Computed values

- ordered Hf0.5Zr0.5O2 [Pc], La-H pair (La_Zr–H_i), polar o-phase, Hf/Zr on alternating (001) planes, q = -2, defect point group C1: RPBE at r2SCAN's lattice bond length r(H–Hf) at the defect centre (96-site cell, one-point Brillouin-zone sampling) 2.041 angstrom